Computed values

Mo3CrB4 (Amm2, no. 38)
functional: r2SCAN
Mo-4d N(EF) per eV per Mo atom: 0.73
Cr-3d N(EF) per eV per Cr atom: 1.11
B-2p N(EF) per eV per B atom: 0.092